Simulation summary

[EAM (force field)] ordered W0.5Mo0.5Ni3 (P-6m2) (remark: without LO-TO splitting): highest zone-center phonon frequency = 294 cm⁻¹